Relaxed structures from a DFT study of a C dangling bond (backed by three Si) near the interface of SiO2 on the polar faces of 4H-SiC (model 4)

They can include metastable forms and reference structures, such as a clean host or a free molecule. Learned potentials proposed many of the starting structures, and made any amorphous part.

A reaction's end (C92H9O62Si118, net moment 1 μB), relaxed in HSE06:
281
Lattice="11.0972 0 0 -0.4268 11.089 0 -0.2095 -0.4619 25.8273" pbc="T T T"
C 10.22 9.21 0.565
C 1.647 0.394 0.737
C 6.709 1.924 0.7
C 0.762 3.334 0.731
C 8.884 4.131 0.661
C 7.173 9.963 0.67
C 5.921 4.718 0.825
C 2.946 5.538 0.799
C -0.04 6.283 0.783
C 8.048 7.035 0.81
C 5.069 7.739 0.846
C 2.185 8.568 0.782
C 4.183 10.667 0.766
C 9.741 1.127 0.899
C 3.77 2.577 0.851
Si 6.321 0.154 1.268
Si 8.441 2.389 1.309
Si 1.683 6.795 1.328
Si 9.772 7.521 1.329
Si 0.806 9.748 1.333
Si 8.917 10.444 1.254
Si 3.353 0.843 1.398
Si 0.369 1.617 1.374
Si 2.48 3.822 1.375
Si 10.595 4.573 1.361
Si 7.626 5.31 1.395
Si 4.646 6.008 1.382
Si 6.77 8.243 1.396
Si 5.445 3.061 1.536
Si 3.843 8.974 1.538
C 6.356 0.131 3.205
C 8.469 2.359 3.231
C 1.666 6.795 3.238
C 9.768 7.526 3.233
C 0.798 9.728 3.233
C 8.913 10.457 3.194
C 3.36 0.848 3.284
C 0.377 1.605 3.264
C 2.494 3.817 3.272
C 10.606 4.561 3.253
C 7.627 5.299 3.28
C 4.659 6.02 3.281
C 6.778 8.261 3.278
C 5.48 3.063 3.368
C 3.813 8.989 3.368
Si 9.753 1.107 3.842
Si 1.649 0.363 3.884
Si 6.782 1.836 3.898
Si 3.762 2.576 3.924
Si 0.788 3.331 3.887
Si 8.906 4.068 3.888
Si 5.929 4.801 3.925
Si 2.936 5.546 3.878
Si -0.049 6.294 3.861
Si 8.065 7.029 3.885
Si 5.089 7.745 3.927
Si 2.079 8.502 3.899
Si 10.187 9.24 3.862
Si 7.205 9.988 3.858
Si 4.235 10.73 3.907
C 9.754 1.105 5.746
C 1.65 0.366 5.769
C 6.784 1.839 5.785
C 3.779 2.58 5.795
C 0.789 3.325 5.768
C 8.909 4.059 5.773
C 5.93 4.802 5.796
C 2.934 5.545 5.763
C -0.054 6.287 5.752
C 8.059 7.023 5.771
C 5.079 7.756 5.798
C 2.075 8.505 5.777
C 10.186 9.246 5.753
C 7.204 9.988 5.756
C 4.229 10.727 5.786
Si 8.06 0.612 6.41
Si 5.074 1.354 6.422
Si 2.069 2.097 6.404
Si 10.184 2.825 6.403
Si 7.209 3.565 6.418
Si 4.214 4.31 6.399
Si 1.223 5.051 6.384
Si 9.338 5.786 6.393
Si 6.352 6.526 6.418
Si 3.362 7.268 6.4
Si 0.367 8.012 6.394
Si 8.48 8.753 6.391
Si 5.504 9.49 6.414
Si 2.513 10.231 6.401
Si 10.609 10.97 6.389
C -0.058 -0.113 8.281
C 8.057 0.612 8.307
C 5.076 1.348 8.312
C 2.074 2.106 8.286
C 10.186 2.823 8.306
C 7.211 3.565 8.312
C 4.219 4.304 8.275
C 1.224 5.048 8.267
C 9.332 5.783 8.282
C 6.339 6.525 8.299
C 3.361 7.266 8.284
C 0.366 8.012 8.285
C 8.476 8.751 8.283
C 5.502 9.489 8.311
C 2.514 10.232 8.289
Si 1.657 0.383 8.895
Si 9.755 1.098 8.943
Si 6.782 1.844 8.945
Si 3.789 2.584 8.899
Si 0.794 3.336 8.92
Si 8.919 4.062 8.938
Si 5.919 4.794 8.914
Si 2.936 5.529 8.883
Si -0.055 6.273 8.889
Si 8.045 7.018 8.894
Si 5.063 7.764 8.924
Si 2.084 8.502 8.897
Si 10.181 9.255 8.897
Si 7.211 9.982 8.941
Si 4.217 10.712 8.943
C 2.94 5.514 10.748
C 1.664 0.395 10.763
C 9.749 1.093 10.848
C 6.782 1.845 10.84
C 3.793 2.577 10.767
C 0.793 3.343 10.815
C 8.925 4.066 10.841
C 5.911 4.786 10.795
C -0.05 6.271 10.759
C 8.038 7.015 10.761
C 5.058 7.766 10.816
C 2.083 8.497 10.772
C 10.186 9.26 10.774
C 7.211 9.982 10.842
C 4.214 10.706 10.848
Si 9.763 7.515 11.325
Si 3.368 0.882 11.433
Si 0.369 1.609 11.411
Si 5.471 3.06 11.443
Si 2.525 3.788 11.414
Si 7.614 5.29 11.414
Si 4.626 6.028 11.394
Si 1.668 6.75 11.351
Si 6.777 8.254 11.431
Si 0.812 9.758 11.356
Si 6.354 0.121 11.481
Si 8.486 2.347 11.491
Si 10.629 4.586 11.497
Si 3.762 8.977 11.484
Si 8.915 10.447 11.521
C 9.755 7.512 13.139
C 1.705 6.695 13.19
C 0.853 9.807 13.196
C 3.407 1.04 13.348
C 0.353 1.614 13.266
C 2.643 3.662 13.313
C 7.574 5.275 13.294
C 4.605 6.03 13.262
C 6.783 8.244 13.319
C 6.351 0.122 13.378
C 8.468 2.36 13.411
C 5.309 3.011 13.357
C 10.658 4.612 13.497
C 3.736 8.976 13.456
C 8.924 10.413 13.544
C 3.781 2.577 13.773
Si 8.105 7.015 13.816
Si 1.673 0.426 13.864
Si 5.819 4.774 13.886
Si 2.938 5.458 13.869
Si 0.008 6.483 13.925
Si 5.091 7.707 13.925
Si 1.905 8.427 13.918
Si 10.356 9.106 13.931
Si 9.784 1.108 13.997
Si 6.732 1.862 14.002
Si 0.867 3.285 13.958
Si 8.871 4.116 14.015
Si 4.19 10.759 13.967
Si 7.136 9.937 14.062
H 3.765 2.591 14.864
C 0.388 8.015 15.137
O 8.441 6.976 15.425
O 1.499 0.449 15.51
O 5.654 4.894 15.513
O 2.811 5.428 15.5
O 5.366 7.495 15.538
O 10.058 1.21 15.628
O 6.917 1.917 15.63
O 0.885 3.017 15.601
O 8.611 4.352 15.637
O 4.24 10.678 15.608
O 6.746 9.856 15.685
Si 0.47 1.538 16.167
H 0.392 8.071 16.218
Si 8.455 5.744 16.481
Si 5.604 6.198 16.493
Si 5.432 10.209 16.609
Si 2.892 5.486 17.108
Si 6.711 1.84 17.226
O 7.039 6.019 17.279
O 9.777 5.74 17.397
O 1.438 6.086 17.526
O 4.299 6.256 17.457
O 6.245 0.348 17.57
O 5.505 2.85 17.567
O 4.833 9.197 17.747
O 0.563 1.454 17.755
O 3.19 4.103 17.893
O 8.002 2.03 18.197
Si -0.028 6.202 18.228
Si 4.461 3.424 18.647
O -0.353 7.757 18.563
O 10.5 10.375 19.124
Si 0.234 0.867 19.218
Si 4.566 9.6 19.309
O 3.94 -0.274 19.495
O 3.745 2.277 19.481
O 0.037 5.237 19.546
Si -0.025 8.945 19.607
O 5.392 4.302 19.665
O 1.575 8.995 19.749
O 10.096 1.749 19.801
Si 8.479 1.956 19.759
O 5.962 9.93 19.991
O 1.582 0.935 20.115
Si 3.2 0.969 20.202
O 2.235 6.454 20.235
O 4.009 8.342 20.172
O 7.915 3.365 20.374
Si 2.514 8.007 20.616
O 7.896 0.75 20.684
Si 6.44 3.888 20.843
Si 1.065 5.448 20.759
O 8.261 9.296 20.96
O 10.568 8.487 21.076
Si 7.044 10.332 21.077
O 1.778 4.148 21.414
O 5.804 2.606 21.587
O 8.567 6.765 21.734
O 3.638 1.105 21.767
Si 9.155 8.269 21.807
O 6.555 5.142 21.854
O 0.373 6.176 22.027
O 2.133 8.199 22.194
Si 4.573 2.183 22.517
O 6.511 10.06 22.59
Si 7.48 6.112 22.746
O 3.794 3.54 22.927
Si 2.432 4.366 22.9
H 9.786 0.387 23.041
Si 1.373 7.016 23.017
H 9.165 0.793 23.08
O 2.586 5.944 23.299
O 6.621 7.379 23.371
O 9.207 8.564 23.412
Si 6.228 8.943 23.734
O 5.202 1.58 23.891
O 8.219 5.187 23.898
O 4.625 9.03 23.974
O 0.963 1.42 24.142
O 7.651 2.572 24.072
O 10.127 3.3 24.118
O 1.498 3.892 24.101
O 0.017 10.038 24.095
O 2.975 -0.329 24.18
O 0.336 7.454 24.18
Si 10.389 8.672 24.525
Si 8.65 3.753 24.595
Si 1.473 0.006 24.711
Si 0.465 2.845 24.712
Si 6.268 2.297 24.878
Si 3.461 9.63 24.906
O 7.019 9.447 25.058
O 2.445 8.343 25.239
O 5.742 3.849 25.252
H 2.768 5.085 25.536
H -0.249 5.808 25.517
H 7.801 6.565 25.547
H 3.629 2.123 25.586
H 4.797 7.287 25.582

A reaction's end (C92H9O62Si118, net moment 1 μB), relaxed in HSE06:
281
Lattice="11.0972 0 0 -0.4268 11.089 0 -0.2095 -0.4619 25.8273" pbc="T T T"
C 10.217 9.212 0.569
C 1.646 0.394 0.736
C 9.738 1.125 0.736
C 6.71 1.92 0.704
C 0.762 3.331 0.732
C 8.884 4.125 0.664
C 7.175 9.963 0.679
C 5.922 4.715 0.825
C 2.946 5.535 0.799
C -0.04 6.283 0.782
C 8.047 7.032 0.81
C 5.07 7.737 0.847
C 2.186 8.565 0.78
C 4.181 10.665 0.767
C 3.77 2.575 0.852
Si 6.319 0.152 1.27
Si 8.45 2.375 1.313
Si 1.683 6.792 1.327
Si 9.771 7.521 1.329
Si 0.805 9.746 1.33
Si 8.919 10.458 1.266
Si 3.35 0.842 1.398
Si 0.351 1.609 1.364
Si 2.479 3.818 1.376
Si 10.594 4.572 1.36
Si 7.627 5.306 1.395
Si 4.646 6.005 1.382
Si 6.772 8.241 1.397
Si 5.446 3.058 1.537
Si 3.842 8.971 1.538
C 6.354 0.129 3.207
C 8.473 2.351 3.224
C 1.665 6.792 3.237
C 9.767 7.526 3.233
C 0.797 9.726 3.231
C 8.913 10.461 3.191
C 3.357 0.847 3.284
C 0.365 1.6 3.25
C 2.492 3.814 3.272
C 10.604 4.56 3.251
C 7.627 5.295 3.28
C 4.659 6.018 3.28
C 6.779 8.259 3.279
C 5.48 3.061 3.368
C 3.812 8.987 3.368
Si 9.751 1.105 3.85
Si 1.644 0.363 3.879
Si 6.784 1.833 3.897
Si 3.761 2.574 3.924
Si 0.784 3.326 3.882
Si 8.906 4.063 3.886
Si 5.928 4.799 3.925
Si 2.934 5.543 3.878
Si -0.05 6.293 3.86
Si 8.064 7.026 3.885
Si 5.089 7.743 3.927
Si 2.078 8.5 3.898
Si 10.185 9.241 3.861
Si 7.206 9.987 3.858
Si 4.233 10.728 3.907
C 9.753 1.104 5.749
C 1.648 0.366 5.765
C 6.783 1.837 5.784
C 3.778 2.578 5.795
C 0.788 3.321 5.764
C 8.908 4.056 5.772
C 5.929 4.8 5.796
C 2.933 5.543 5.762
C -0.055 6.285 5.751
C 8.058 7.021 5.771
C 5.078 7.755 5.798
C 2.074 8.503 5.776
C 10.185 9.244 5.752
C 7.203 9.986 5.756
C 4.227 10.725 5.786
Si 8.058 0.61 6.411
Si 5.074 1.352 6.421
Si 2.068 2.095 6.402
Si 10.184 2.824 6.404
Si 7.208 3.563 6.418
Si 4.213 4.308 6.399
Si 1.222 5.048 6.382
Si 9.336 5.784 6.392
Si 6.351 6.524 6.418
Si 3.36 7.267 6.4
Si 0.365 8.01 6.393
Si 8.479 8.751 6.391
Si 5.503 9.488 6.413
Si 2.511 10.23 6.399
Si 10.608 10.968 6.389
C -0.058 -0.114 8.281
C 8.056 0.611 8.308
C 5.076 1.347 8.312
C 2.073 2.104 8.285
C 10.185 2.821 8.306
C 7.21 3.564 8.312
C 4.218 4.303 8.275
C 1.224 5.046 8.265
C 9.331 5.781 8.282
C 6.338 6.523 8.299
C 3.36 7.265 8.284
C 0.365 8.01 8.285
C 8.475 8.749 8.283
C 5.502 9.488 8.311
C 2.512 10.231 8.288
Si 1.657 0.382 8.895
Si 9.755 1.097 8.943
Si 6.781 1.843 8.946
Si 3.788 2.583 8.899
Si 0.793 3.335 8.919
Si 8.919 4.061 8.938
Si 5.918 4.792 8.914
Si 2.935 5.528 8.883
Si -0.056 6.271 8.888
Si 8.044 7.017 8.894
Si 5.062 7.763 8.924
Si 2.083 8.501 8.896
Si 10.181 9.254 8.897
Si 7.21 9.98 8.941
Si 4.216 10.711 8.943
C 2.939 5.513 10.748
C 1.663 0.394 10.763
C 9.748 1.092 10.848
C 6.781 1.844 10.841
C 3.793 2.576 10.767
C 0.792 3.342 10.815
C 8.924 4.065 10.841
C 5.911 4.785 10.796
C -0.05 6.27 10.758
C 8.037 7.014 10.761
C 5.057 7.765 10.816
C 2.083 8.497 10.771
C 10.185 9.259 10.774
C 7.211 9.982 10.842
C 4.214 10.705 10.848
Si 9.762 7.514 11.324
Si 3.368 0.881 11.433
Si 0.368 1.608 11.411
Si 5.47 3.059 11.444
Si 2.525 3.787 11.414
Si 7.613 5.289 11.414
Si 4.626 6.027 11.394
Si 1.668 6.75 11.35
Si 6.776 8.253 11.431
Si 0.811 9.757 11.356
Si 6.353 0.12 11.482
Si 8.486 2.346 11.491
Si 10.629 4.585 11.496
Si 3.761 8.976 11.484
Si 8.915 10.447 11.521
C 9.755 7.511 13.139
C 1.705 6.694 13.19
C 0.853 9.806 13.196
C 3.407 1.039 13.349
C 0.353 1.613 13.266
C 2.643 3.661 13.314
C 7.574 5.275 13.294
C 4.605 6.029 13.262
C 6.782 8.244 13.32
C 6.351 0.122 13.379
C 8.468 2.36 13.412
C 5.309 3.01 13.359
C 10.658 4.611 13.497
C 3.736 8.976 13.456
C 8.924 10.412 13.545
C 3.781 2.576 13.773
Si 8.105 7.015 13.815
Si 1.673 0.425 13.864
Si 5.818 4.774 13.886
Si 2.938 5.458 13.869
Si 0.008 6.482 13.925
Si 5.091 7.707 13.925
Si 1.904 8.426 13.918
Si 10.356 9.105 13.931
Si 9.784 1.108 13.998
Si 6.732 1.862 14.004
Si 0.866 3.285 13.958
Si 8.871 4.116 14.016
Si 4.19 10.758 13.968
Si 7.136 9.937 14.062
H 3.764 2.591 14.865
C 0.388 8.015 15.137
O 8.441 6.978 15.425
O 1.498 0.448 15.51
O 5.654 4.895 15.514
O 2.811 5.429 15.5
O 5.365 7.497 15.539
O 10.058 1.21 15.628
O 6.918 1.92 15.633
O 0.885 3.017 15.6
O 8.613 4.354 15.639
O 4.241 10.674 15.61
O 6.748 9.857 15.686
Si 0.47 1.538 16.167
H 0.392 8.072 16.218
Si 8.456 5.747 16.482
Si 5.605 6.2 16.493
Si 5.434 10.209 16.61
Si 2.893 5.489 17.108
Si 6.712 1.842 17.229
O 7.04 6.02 17.279
O 9.777 5.745 17.399
O 1.439 6.09 17.527
O 4.3 6.258 17.457
O 6.244 0.35 17.57
O 5.508 2.853 17.571
O 0.563 1.456 17.755
O 4.84 9.199 17.754
O 3.192 4.107 17.895
O 8 2.027 18.205
Si -0.027 6.208 18.229
Si 4.463 3.429 18.649
O -0.349 7.764 18.563
O 10.5 10.381 19.128
Si 0.235 0.872 19.219
Si 4.567 9.609 19.312
O 3.936 -0.267 19.49
O 3.747 2.284 19.485
O 0.039 5.244 19.549
Si -0.024 8.951 19.609
O 5.394 4.308 19.666
O 10.1 1.759 19.803
Si 8.482 1.961 19.766
O 1.575 9.002 19.753
O 5.956 9.953 20.003
O 1.582 0.942 20.117
Si 3.2 0.975 20.202
O 2.238 6.462 20.236
O 4.012 8.352 20.177
O 7.915 3.369 20.378
Si 2.516 8.015 20.619
O 7.915 0.754 20.702
Si 6.44 3.893 20.846
Si 1.069 5.456 20.76
O 8.256 9.29 20.957
O 10.567 8.491 21.077
Si 7.048 10.337 21.085
O 1.783 4.156 21.413
O 5.802 2.611 21.591
O 8.572 6.764 21.74
O 3.639 1.106 21.768
Si 9.155 8.271 21.808
O 6.555 5.147 21.857
O 0.377 6.183 22.029
O 2.135 8.206 22.197
Si 4.572 2.185 22.521
O 6.527 10.064 22.602
Si 7.484 6.111 22.751
O 3.79 3.539 22.934
Si 2.432 4.372 22.901
H 9.556 0.594 22.96
Si 1.375 7.023 23.021
O 2.589 5.95 23.301
O 6.628 7.38 23.379
O 9.204 8.572 23.413
Si 6.236 8.945 23.743
O 5.201 1.578 23.893
O 8.222 5.179 23.898
O 4.633 9.032 23.978
O 0.973 1.425 24.141
O 7.654 2.559 24.075
O 10.124 3.279 24.118
O 1.489 3.904 24.098
O 0.001 10.051 24.1
O 2.974 -0.336 24.176
O 0.335 7.464 24.179
Si 10.384 8.678 24.528
Si 8.649 3.745 24.597
Si 1.475 0.006 24.71
Si 0.47 2.848 24.714
Si 6.269 2.29 24.881
Si 3.464 9.627 24.906
O 7.028 9.454 25.065
O 2.448 8.339 25.238
O 5.746 3.844 25.252
H 9.539 0.677 25.464
H 2.768 5.081 25.537
H -0.25 5.809 25.516
H 7.8 6.562 25.547
H 3.63 2.122 25.587
H 4.798 7.285 25.583
